Simulation summary

P-4m2 Si₃Ge doped with 1.5×10²¹ cm⁻³ Tl (4.17% of the Si sites), ordered alloy host, neutral dopants in a periodic supercell, site with 2 Si and 2 Ge neighbors, lattice fixed at undoped r2SCAN values, C_2v site, without spin-orbit coupling | LAK on r2SCAN geometries (remark: not checked against measurements; another form is close in energy, and other methods may prefer it; the band is ill-defined at some k-points; the Fermi level is uncertain) | Fermi level below the valence band edge: 0.379 eV | Fermi level below the conduction band edge: 1.017 eV
B-doped diamond (Fd-3m) with [B] = 1.4×10²¹ cm⁻³ (0.781 at.% on C sites), neutral dopants arranged periodically, fixed undoped r2SCAN cell, without spin-orbit interaction | LAK on r2SCAN geometries (remark: not checked against measurements) | Fermi level below the valence band edge: 0.327 eV | Fermi level below the conduction band edge: 4.965 eV
Sb-doped 2H-WS₂ (P63/mmc) with 1% of S sites substituted (3.7×10²⁰ cm⁻³), layered bulk, periodic dopants (q = 0), undoped r2SCAN+rVV10 cell, w/o SOC | TASK on r2SCAN+rVV10 geometries (remark: not checked against measurements) | Fermi level below the valence band edge (undoped host with as many holes in jellium): 0.279 eV
Sb-doped 2H-MoSe₂ (P63/mmc) with 2.08% of Se sites substituted (6.7×10²⁰ cm⁻³), layered bulk, periodic dopants (q = 0), undoped r2SCAN+rVV10 cell, w/o SOC | HSE06 on r2SCAN+rVV10 geometries (remark: not checked against measurements) | Fermi level below the valence band edge (undoped host with as many holes in rigid bands): 0.303 eV | density of states at the Fermi level (undoped host with as many holes in rigid bands): 5e+21 per eV per cm³
Sb-doped 2H-MoS₂ (P63/mmc) with 2.08% of S sites substituted (7.7×10²⁰ cm⁻³), layered bulk, periodic dopants (q = 0), undoped r2SCAN+rVV10 cell, w/o SOC | TASK on r2SCAN+rVV10 geometries (remark: not checked against measurements) | Fermi level below the valence band edge (undoped host with as many holes in rigid bands): 0.400 eV | density of states at the Fermi level (undoped host with as many holes in rigid bands): 3.2e+21 per eV per cm³
BAs (F-43m) with Be on 1.56% of the B sites (5.7×10²⁰ cm⁻³), periodic array of neutral dopants, at the undoped r2SCAN lattice, no spin-orbit coupling | LAK on r2SCAN geometries (remark: not checked against measurements) | Fermi level below the valence band edge (undoped host with as many holes in rigid bands): 0.249 eV | density of states at the Fermi level (undoped host with as many holes in rigid bands): 3.6e+21 per eV per cm³
ZnTe (F-43m) with Li on 6.25% of the Zn sites (1.1×10²¹ cm⁻³), periodic array of neutral dopants, at the undoped r2SCAN+rVV10 lattice, no spin-orbit coupling | HSE06 on r2SCAN geometries (remark: not checked against measurements) | Fermi level below the valence band edge: 0.244 eV | Fermi level below the conduction band edge: 2.592 eV
cubic BN (F-43m) containing 5.3×10²¹ cm⁻³ substitutional C on N sites (6.25% site fraction), neutral dopants arranged periodically, fixed undoped r2SCAN cell, without spin-orbit interaction | DFT (r2SCAN) (remark: not checked against measurements; the Fermi level is uncertain) | Fermi level below the valence band edge: 0.381 eV | Fermi level below the conduction band edge: 5.037 eV
SiGe:V (F-43m, N_V = 3.7×10²⁰ cm⁻³, 1.56% of Ge sites), non-SOC calculation, ordered alloy host at its undoped r2SCAN lattice constants, periodic neutral impurity array | TASK on r2SCAN geometries (remark: not checked against measurements) | Fermi level below the valence band edge (undoped host with as many holes in jellium): 0.213 eV
AlP (F-43m) with Cd on 6.25% of the Al sites (1.5×10²¹ cm⁻³), periodic array of neutral dopants, at the undoped r2SCAN lattice, no spin-orbit coupling | LAK on r2SCAN geometries (remark: not checked against measurements) | Fermi level below the valence band edge: 0.152 eV | Fermi level below the conduction band edge: 2.410 eV
SiGe:V (F-43m, N_V = 7.3×10²⁰ cm⁻³, 3.12% of Si sites), non-SOC calculation, ordered alloy host at its undoped r2SCAN lattice constants, periodic neutral impurity array | HSE06 on r2SCAN geometries (remark: not checked against measurements) | Fermi level below the valence band edge (undoped host with as many holes in jellium): 0.295 eV
AlSb:Mg (F-43m, N_Mg = 5.4×10²⁰ cm⁻³, 3.12% of Al sites), periodic dopant array, charge state q = 0, cell fixed to the undoped r2SCAN+rVV10 lattice, no SOC | DFT (r2SCAN) (remark: not checked against measurements) | Fermi level below the valence band edge (undoped host with as many holes in rigid bands): 0.174 eV | density of states at the Fermi level (undoped host with as many holes in rigid bands): 4.7e+21 per eV per cm³